First-principles data

## undercoordinated C atom with three Si neighbours near the interface of 4H-SiC/SiO2 on the polar faces of the 4H-SiC, 0.8 Å into the 4H-SiC from interface 2, the C face, (000-1), of 4H-SiC against SiO2, total charge 0, reaction: C• + HF → C-F + H
HISS + transition-state theory with a kT/h prefactor results
remark: one path at one site in one model; not checked against measurements
log10 of the forward rate constant (s⁻¹) from the ZPE-corrected barrier at 125 °C: -20.8
log10 of the forward rate constant (s⁻¹) from the ZPE-corrected barrier at 400 °C: -6.8
log10(k_rev/s⁻¹) with zero-point energy correction at 125 °C: -3.5
log10(k_rev/s⁻¹) with zero-point energy correction at 400 °C: 3.5

## Si dangling bond (three Si back-bonds) near the interface of SiO2 on Si0.75Ge0.25(001) coherently strained to Si, 0.8 Å into the Si0.75Ge0.25 from interface 2, total charge 0, reaction: Si-F + H2O → Si-OH + HF
r2SCAN + transition-state theory with a kT/h prefactor results
remark: one path at one site in one model; may include a change elsewhere in the stack; not checked against measurements
log10 of the forward rate constant (s⁻¹) from the ZPE-corrected barrier at 125 °C: 4.4
log10 of the forward rate constant (s⁻¹) from the ZPE-corrected barrier at 400 °C: 8.1
log10(k_rev/s⁻¹) with zero-point energy correction at 125 °C: 7.9
log10(k_rev/s⁻¹) with zero-point energy correction at 400 °C: 10.2

## As dangling bond (backed by two Ga and one As) near the interface of Al2O3 on As-terminated GaAs(001), 1.2 Å into the GaAs from interface 1, the upper As-terminated (001) face of GaAs against Al2O3, total charge 0, reaction: As• + H2 → As-H + H
RPBE + transition-state theory with a kT/h prefactor results
remark: one path at one site in one model; a route with other bond changes is lower; the released atom ends up bonded, not free; not checked against measurements
log10 of the forward rate constant (s⁻¹) from the ZPE-corrected barrier at 125 °C: 2.3
log10 of the forward rate constant (s⁻¹) from the ZPE-corrected barrier at 400 °C: 6.9
log10(k_rev/s⁻¹) with zero-point energy correction at 125 °C: 8.2
log10(k_rev/s⁻¹) with zero-point energy correction at 400 °C: 10.4

## an N dangling bond (backed by two Si) near the interface of Si3N4 on the polar faces of Al0.25Ga0.75N, 3.3 Å into the amorphous Si3N4 from interface 1, the metal face, (0001), of Al0.25Ga0.75N against Si3N4, total charge 0, reaction: N-H + H′2 → N-H′ + HH′
r2SCAN+rVV10 + transition-state theory with a kT/h prefactor results
remark: one path at one site in one model; not checked against measurements
log10 of the forward rate constant (s⁻¹) from the ZPE-corrected barrier at 125 °C: -10.2
log10 of the forward rate constant (s⁻¹) from the ZPE-corrected barrier at 400 °C: -0.5
log10(k_rev/s⁻¹) with zero-point energy correction at 125 °C: -10.2
log10(k_rev/s⁻¹) with zero-point energy correction at 400 °C: -0.5

## Si_db (back-bonded to three O) near the interface of a nitrided SiO2 film on a Si(110) substrate, 6.1 Å into the amorphous SiO2 from interface 1, total charge 0, reaction: Si• + H2 → Si-H + H
RPBE + transition-state theory with a kT/h prefactor results
remark: one path at one site in one model; the same calculation in HSE06 missed its lab check
log10 of the forward rate constant (s⁻¹) from the ZPE-corrected barrier at 125 °C: 7.4
log10 of the forward rate constant (s⁻¹) from the ZPE-corrected barrier at 400 °C: 9.9

## an N vacancy near the interface of Si3N4 on the polar faces of GaN, 6.0 Å into the GaN from interface 2, the N face, (000-1), of GaN against Si3N4, total charge +2, reaction: H in the N vacancy → the vacancy + H on a nearby anion
r2SCAN + transition-state theory with a kT/h prefactor results
remark: one path at one site in one model; not checked against measurements
log10 of the forward rate constant (s⁻¹) from the ZPE-corrected barrier at 125 °C: -14.8
log10 of the forward rate constant (s⁻¹) from the ZPE-corrected barrier at 400 °C: -3.3

## Si•(Si₂Ge) dangling bond near the HfO2/SiO2/Si0.75Ge0.25(001) interface with the Si0.75Ge0.25 held to the Si in-plane lattice, 0.4 Å into the Si0.75Ge0.25 from interface 1, the upper (001) face of Si0.75Ge0.25 against SiO2, total charge 0, reaction: Si-H → H in one of that atom's back bonds
r2SCAN + transition-state theory with a kT/h prefactor results
remark: one path at one site in one model; the same calculation in HSE06 missed its lab check
log10 of the forward rate constant (s⁻¹) from the ZPE-corrected barrier at 125 °C: -6.8
log10 of the forward rate constant (s⁻¹) from the ZPE-corrected barrier at 400 °C: 1.5
log10(k_rev/s⁻¹) with zero-point energy correction at 125 °C: 9.8
log10(k_rev/s⁻¹) with zero-point energy correction at 400 °C: 11.3

## regular Hf-O bond near the interface of monoclinic HfO2(001) on amorphous SiO2, 0.3 Å into the monoclinic HfO2 from interface 1, total charge 0, reaction: Hf-O + NH3 → Hf-NH2 + H-O
r2SCAN + transition-state theory with a kT/h prefactor results
remark: one path at one site in one model; not checked against measurements
log10 of the forward rate constant (s⁻¹) from the ZPE-corrected barrier at 125 °C: -14.2
log10 of the forward rate constant (s⁻¹) from the ZPE-corrected barrier at 400 °C: -2.9
log10(k_rev/s⁻¹) with zero-point energy correction at 125 °C: 4.0
log10(k_rev/s⁻¹) with zero-point energy correction at 400 °C: 7.9

## O vacancy near the interface of orthorhombic Hf0.5Zr0.5O2(100) on amorphous Al2O3, 0.0 Å into the amorphous Al2O3 from interface 1, total charge +1, reaction: H in the O vacancy → the vacancy + H on a nearby anion
HISS + transition-state theory with a kT/h prefactor results
remark: one path at one site in one model; not checked against measurements
log10 of the forward rate constant (s⁻¹) from the ZPE-corrected barrier at 125 °C: -24.2
log10 of the forward rate constant (s⁻¹) from the ZPE-corrected barrier at 400 °C: -8.8

## O vacancy near the amorphous SiO2/amorphous InGaZnO4 interface, 1.3 Å into the amorphous InGaZnO4 from interface 1, total charge +1, reaction: H in the O vacancy → the vacancy + H on a nearby anion
HSE06 + transition-state theory with a kT/h prefactor results
remark: one path at one site in one model; not checked against measurements
log10 of the forward rate constant (s⁻¹) from the ZPE-corrected barrier at 125 °C: -5.4
log10 of the forward rate constant (s⁻¹) from the ZPE-corrected barrier at 400 °C: 2.3

## an O vacancy near the interface of amorphous HfO2 on amorphous InGaZn4O7, 0.6 Å into the amorphous InGaZn4O7 from interface 1, total charge +2, reaction: H in the O vacancy + H on a nearby anion → the vacancy + H2
HISS + transition-state theory with a kT/h prefactor results
remark: one path at one site in one model; not checked against measurements
log10 of the forward rate constant (s⁻¹) from the ZPE-corrected barrier at 125 °C: 3.4
log10 of the forward rate constant (s⁻¹) from the ZPE-corrected barrier at 400 °C: 7.5

## O vacancy near the amorphous Al2O3/amorphous InGaZnO4 interface, 6.4 Å into the amorphous InGaZnO4 from interface 1, total charge 0, reaction: the O vacancy + H2 → 2 H on its cations
HSE06 + transition-state theory with a kT/h prefactor results
remark: one path at one site in one model; an end point may not be fully relaxed; more than one step, with one saddle converged; not checked against measurements
log10 of the forward rate constant (s⁻¹) from the ZPE-corrected barrier at 125 °C: -6.0
log10 of the forward rate constant (s⁻¹) from the ZPE-corrected barrier at 400 °C: 1.9
log10(k_rev/s⁻¹) with zero-point energy correction at 125 °C: 0.4
log10(k_rev/s⁻¹) with zero-point energy correction at 400 °C: 5.7

## missing O atom near the interface of a GeO2 film on Ge(001), 2.1 Å into the amorphous GeO2 from interface 1, total charge 0, reaction: Ge-Ge + H2 → Ge-H + H-Ge
HSE06 + transition-state theory with a kT/h prefactor results
remark: one path at one site in one model; may include a change elsewhere in the stack; not checked against measurements
log10 of the forward rate constant (s⁻¹) from the ZPE-corrected barrier at 125 °C: -20.1
log10 of the forward rate constant (s⁻¹) from the ZPE-corrected barrier at 400 °C: -6.4
log10(k_rev/s⁻¹) with zero-point energy correction at 125 °C: -11.2
log10(k_rev/s⁻¹) with zero-point energy correction at 400 °C: -1.1

## oxygen vacancy near the interface between amorphous Al2O3 and ZnO(11-20), 5.5 Å into the ZnO from interface 1, total charge +1, reaction: H in the O vacancy → the vacancy + H on a nearby anion
HSE06 + transition-state theory with a kT/h prefactor results
remark: one path at one site in one model; not checked against measurements
log10 of the forward rate constant (s⁻¹) from the ZPE-corrected barrier at 125 °C: -12.1
log10 of the forward rate constant (s⁻¹) from the ZPE-corrected barrier at 400 °C: -1.7

## Si dangling bond (Ge, O, Si back bonds) near the interface in HfO2/SiO2/Si0.5Ge0.5(001) strained to match Si, 0.4 Å into the Si0.5Ge0.5 from interface 4, the lower (001) face of Si0.5Ge0.5 against SiO2, total charge 0, reaction: Si-H → bare Si + H in a nearby bond
HSE06 + transition-state theory with a kT/h prefactor results
remark: one path at one site in one model; the bonds that change differ from those named; this method missed its lab check
log10 of the forward rate constant (s⁻¹) from the ZPE-corrected barrier at 125 °C: -22.2
log10 of the forward rate constant (s⁻¹) from the ZPE-corrected barrier at 400 °C: -7.6
log10(k_rev/s⁻¹) with zero-point energy correction at 125 °C: 1.1
log10(k_rev/s⁻¹) with zero-point energy correction at 400 °C: 6.2

## Ga3≡N• dangling bond near the Al2SiO5/GaN(0001) interface, 1.0 Å into the GaN from interface 2, the N face, (000-1), of GaN against Al2SiO5, total charge 0, reaction: N• + H2 → N-H + H
r2SCAN + transition-state theory with a kT/h prefactor results
remark: one path at one site in one model; not checked against measurements
log10 of the forward rate constant (s⁻¹) from the ZPE-corrected barrier at 125 °C: 10.8
log10 of the forward rate constant (s⁻¹) from the ZPE-corrected barrier at 400 °C: 11.9
log10(k_rev/s⁻¹) with zero-point energy correction at 125 °C: 6.3
log10(k_rev/s⁻¹) with zero-point energy correction at 400 °C: 9.2

## O vacancy near the amorphous HfO2/amorphous InGaZnO4 interface, 6.7 Å into the amorphous InGaZnO4 from interface 2, total charge 0, reaction: the O vacancy + H2 → 2 H on its cations
HSE06 + transition-state theory with a kT/h prefactor results
remark: one path at one site in one model; may include a change elsewhere in the stack; the reactants have a lower arrangement; not checked against measurements
log10 of the forward rate constant (s⁻¹) from the ZPE-corrected barrier at 125 °C: 4.1
log10 of the forward rate constant (s⁻¹) from the ZPE-corrected barrier at 400 °C: 7.9

## Si DB with two Si and one O nearest neighbours near the interface of Si(001)/SiO2/HfO2:Al, 0.5 Å into the Si from interface 1, the upper (001) face of Si against SiO2, total charge 0, reaction: Si• + H2 → Si-H + H
HSE06 + transition-state theory with a kT/h prefactor results
remark: one path at one site in one model; this method missed its lab check
log10 of the forward rate constant (s⁻¹) from the ZPE-corrected barrier at 125 °C: 2.8
log10 of the forward rate constant (s⁻¹) from the ZPE-corrected barrier at 400 °C: 7.1

## near-interface regular oxygen atom, a-Al2O3 on a-In3GaZn2O8, 1.1 Å into the amorphous In3GaZn2O8 from interface 1, total charge +1, reaction: O-H → H on another O, sought towards the channel's middle
r2SCAN + transition-state theory with a kT/h prefactor results
remark: one path at one site in one model; may include a change elsewhere in the stack; not checked against measurements
log10 of the forward rate constant (s⁻¹) from the ZPE-corrected barrier at 125 °C: -9.6
log10 of the forward rate constant (s⁻¹) from the ZPE-corrected barrier at 400 °C: -0.2
log10(k_rev/s⁻¹) with zero-point energy correction at 125 °C: 8.4
log10(k_rev/s⁻¹) with zero-point energy correction at 400 °C: 10.5

## near-interface regular oxygen atom, a-Al2O3 on a-InGa3Zn2O8, 5.1 Å into the amorphous Al2O3 from interface 2, total charge +1, reaction: O-H → H on another O, sought towards the channel's middle
HISS + transition-state theory with a kT/h prefactor results
remark: one path at one site in one model; not checked against measurements
log10 of the forward rate constant (s⁻¹) from the ZPE-corrected barrier at 125 °C: 7.7
log10 of the forward rate constant (s⁻¹) from the ZPE-corrected barrier at 400 °C: 10.0
log10(k_rev/s⁻¹) with zero-point energy correction at 125 °C: -10.2
log10(k_rev/s⁻¹) with zero-point energy correction at 400 °C: -0.5

## an O vacancy near the interface of amorphous HfO2 on amorphous Al2O3, 1.9 Å into the amorphous HfO2 from interface 1, total charge +1, reaction: H in the O vacancy → the vacancy + H on a nearby anion
HSE06 + transition-state theory with a kT/h prefactor results
remark: one path at one site in one model; not checked against measurements
log10 of the forward rate constant (s⁻¹) from the ZPE-corrected barrier at 125 °C: -27.6
log10 of the forward rate constant (s⁻¹) from the ZPE-corrected barrier at 400 °C: -10.8
log10(k_rev/s⁻¹) with zero-point energy correction at 125 °C: 8.9
log10(k_rev/s⁻¹) with zero-point energy correction at 400 °C: 10.8

## As• defect bonded to one each of Al, Ga and In near the Al2O3/In0.5Ga0.5As(001) (As-terminated) interface, 1.1 Å into the In0.5Ga0.5As from interface 1, the upper As-terminated (001) face of In0.5Ga0.5As against Al2O3, total charge 0, reaction: As-H → bare As + H in a nearby bond
RPBE + transition-state theory with a kT/h prefactor results
remark: one path at one site in one model; the bonds that change differ from those named; not checked against measurements
log10 of the forward rate constant (s⁻¹) from the ZPE-corrected barrier at 125 °C: 0.6
log10 of the forward rate constant (s⁻¹) from the ZPE-corrected barrier at 400 °C: 5.9
log10(k_rev/s⁻¹) with zero-point energy correction at 125 °C: 10.1
log10(k_rev/s⁻¹) with zero-point energy correction at 400 °C: 11.5

## a regular Ga-O bond near the interface of amorphous HfO2 on amorphous InGa3Zn2O8, 2.2 Å into the amorphous InGa3Zn2O8 from interface 1, total charge 0, reaction: Ga-O + NH3 → Ga-NH2 + H-O
RPBE + transition-state theory with a kT/h prefactor results
remark: one path at one site in one model; more than one step, with one saddle converged; no saddle lies above both ends; not checked against measurements
log10 of the forward rate constant (s⁻¹) from the ZPE-corrected barrier at 125 °C: 1.7
log10 of the forward rate constant (s⁻¹) from the ZPE-corrected barrier at 400 °C: 6.5

## a Si dangling bond (backed by three O) near the interface of SiO2 on Si0.5Ge0.5(001) strained to Si, 3.6 Å into the amorphous SiO2 from interface 2, total charge +1, reaction: Si-H + H on an anion → bare Si + H2
r2SCAN + transition-state theory with a kT/h prefactor results
remark: one path at one site in one model; the same calculation in HSE06 missed its lab check
log10 of the forward rate constant (s⁻¹) from the ZPE-corrected barrier at 125 °C: 6.1
log10 of the forward rate constant (s⁻¹) from the ZPE-corrected barrier at 400 °C: 9.1
log10(k_rev/s⁻¹) with zero-point energy correction at 125 °C: 8.8
log10(k_rev/s⁻¹) with zero-point energy correction at 400 °C: 10.7